Simulation summary

When Sr3SiO in Imma is calculated with r2SCAN+rVV10, the pressure derivative of the highest mode frequency is 11.1 cm-1/GPa, the mode Grüneisen parameter of the highest-frequency phonon is 1.62, the lowest mode Grüneisen parameter γi, excluding modes below 50 cm-1 is 0.2 and the incompressibility is 53 GPa.

We ran HSE06 hybrid DFT on Fe3OF5 in No. 12 and found that its ε∞ is 2.91, its index of refraction (n) is 1.71, its optical birefringence is 0.107, its normal-incidence reflectance below the band gap is 0.068 and its electronic contribution to the polarizability is 9.85 Å³ per formula unit.